Compound & Symmetry & System & Method & Remark & Result & experiment \\
\hline
Ir$_2$MgY$_3$ & P4/mmm & - & LDA & - & theoretical band-gap energy 0.00 eV & - \\
OTi$_2$Zn & Cmcm & - & r2SCAN & - & unit-cell parameter a 2.911 angstrom; lattice constant b 16.80 angstrom; cell length c 4.083 angstrom; crystallographic density D$_x$ 5.894 g/cm3; average distance from each atom to its closest neighbor 2.173 angstrom; closest atom–atom distance 2.042 angstrom & - \\
Au$_2$Ta$_3$ & I4/mmm & neutral Au-site vacancy, tantalum-rich, 25 atoms/cell & AM05 & doubtful: it includes the strain energy of another functional's geometry & formation energy E$_f$ 2.15 eV & - \\
InPtZnZr & - & (110)-oriented film, about 9 Å thick, with aluminum in place of the outermost indium & r2SCAN & - & IP 4.38 eV & - \\
ScBi2SbTe6 & Pm & - & rVV10 & - & ΔE$_f$ -0.43 eV/atom & - \\
Mg$_5$SSe$_4$ & Immm & - & PBEsol & - & volume 19.7 Å^3/atom & - \\
SSeW & Pnma & 2D form, 1-layer & LDA & - & IP 5.64 eV & - \\
PtSe$_6$V$_2$ & C2/m & neutral native vanadium interstitial, 27-atom simulation cell, with respect to the elemental phases & PET-OMat-S (machine-learned potential) & doubtful: it includes the strain energy of another functional's geometry & formation energy E$_f$ -0.39 eV & - \\
Ca4MgAg5 & P4/mmm & Sn substituting for Mg, 1 in 4 & BEEF-vdW & doubtful: it includes the strain energy of another functional's geometry & ΔE$_{sub}$ 0.15 eV & - \\
Br$_6$Ca$_2$Pb & - & Cl-for-Br substitution (next to 1 Ca and 2 Pb) in a sheet, 1 of 18 replaced & HSE06 & - & IP 7.76 eV & - \\
Ca2AgIn8 & P4/mmm & neutral Ag vacancy, 44-atom cell & HSE06 & - & mean density of states in a window of roughly ±0.4 eV centred on E$_F$ 0.384 states/eV per atom & - \\
Ge$_2$O$_8$SiTi & Pmmm & - & SCAN+rVV10 & doubtful: it includes the strain energy of another functional's geometry & alloy formation enthalpy from the Pmmm parent compounds GeSiO$_4$ and GeTiO$_4$ 14.99 meV/atom & - \\
NNi$_6$Pd$_2$ & - & (111)-oriented film, thickness t ≈ 8 Å (ordered-cell indices) & PBEsol & - & unit-cell parameter a 5.169 angstrom; average distance from each atom to its closest neighbor 2.012 angstrom; thickness between the outermost atoms 6.497 angstrom & - \\
PbS$_2$Sn & R$\bar{3}$m & neutral Sn-site vacancy, simulation box of 32 atoms & HSE06 & - & theoretical largest spacing between adjacent energy levels near the Fermi level 0.490 eV; theoretical gap between the highest occupied and lowest unoccupied levels 0.490 eV & undoped PbS2Sn (Pnma): optical gap 1.05 eV \\
TiCu2Ga & Fm-3m & Pt substituting for Cu, 1 in 16 & r2SCAN+D3(BJ) & - & ΔE$_{sub}$ -1.34 eV & - \\
AlAu$_2$BaGa & Cmme & Pd-for-Au substitution (5-fold site), 1 of 12 replaced & PBEsol & - & mean density of states in a window of roughly ±0.4 eV centred on E$_F$ 0.567 states/eV per atom & - \\
C$_6$FeMn$_2$N$_6$ & P$\bar{3}$1m & neutral N-site vacancy, simulation box of 30 atoms & DD-r2SCANH & doubtful & theoretical largest spacing between adjacent energy levels near the Fermi level 3.354 eV; theoretical gap between the highest occupied and lowest unoccupied levels 3.354 eV; total spin moment m$_s$ of the cell 3 μB; maximum site-projected spin moment 4.549 μB & - \\
CSc$_2$ & P$\bar{3}$m1 & - & SOGGA & doubtful: it includes the strain energy of another functional's geometry & ΔE$_f$ -0.42 eV/atom & - \\
K2Te3 & Pnma & Bi substituting for Te (6-fold site), 1 in 24 & LDA & doubtful: it includes the strain energy of another functional's geometry & ΔE$_{sub}$ 0.38 eV & - \\
(010)-oriented Ge$_2$MoPt$_2$Si surface & Pmc2$_1$ & 9.3-Å-thick slab & HISS & doubtful: it includes the strain energy of another functional's geometry & surface energy per unit area 2.75 J/m² & - \\
(100)-oriented AlGa$_2$LaMg surface & I$\bar{4}$m2 & 6.5-Å-thick slab & v2-sregTM & - & mean density of states in a window of roughly ±0.2 eV centred on E$_F$ 0.762 states/eV per atom & - \\
(110)-oriented Au$_3$Ca$_2$Sr surface & P4/mmm & 10.3-Å-thick slab & r2SCAN+SOC & doubtful: it includes the strain energy of another functional's geometry & surface energy per unit area 0.66 J/m² & - \\
Zr3W3Al2C4 & P-3m1 & neutral Al vacancy, 48-atom cell, from the pure elements & PBEsol & - & formation energy E$_f$ 2.98 eV & - \\
(010)-oriented MgSb$_2$Sr$_2$ surface & Cmc2$_1$ & 8.8-Å-thick slab & HSE06 & - & surface energy per unit area 0.61 J/m² & - \\
NiY$_2$Zn$_7$ & P$\bar{4}$m2 & - & r2SCAN & - & mean density of states in a window of roughly ±0.4 eV centred on E$_F$ 0.555 states/eV per atom & - \\
VMo3 & Fm-3m & (110) surface, 4.4 Å film & HSE06 & - & electron work function 4.51 eV & - \\
CoIr$_6$Ni & C2/m & neutral Ir-site vacancy (next to 1 Co, 8 Ir and 3 Ni), simulation box of 32 atoms & r2SCAN & - & mean outward NN displacement Δr around the defect -0.035 angstrom; greatest distance moved by any host atom 0.059 angstrom & - \\
AsGa$_3$InN$_3$ & Cm & - & optB88-vdW & - & mean density of states in a window of roughly ±0.2 eV centred on E$_F$ 0.064 states/eV per atom & - \\
IrRu$_3$ & Imm2 & - & PBEsol & - & mean density of states in a window of roughly ±0.2 eV centred on E$_F$ 0.787 states/eV per atom; Fermi-surface average of v$_F$ 5.951 10⁵ m/s & - \\
O$_3$PdSr & Cmcm & - & r2SCAN & - & bulk modulus 153 GPa & - \\
NaSc2BiO6 & R3 & neutral Na-on-Bi antisite, 40-atom cell, from the pure elements & rev-vdW-DF2 & doubtful: it includes the strain energy of another functional's geometry & formation energy E$_f$ 5.28 eV & - \\
L12 Co$_3$Ta & - & Be-for-Co substitution, with 16.7% beryllium & TM & - & mean density of states in a window of roughly ±0.4 eV centred on E$_F$ 0.525 states/eV per atom & - \\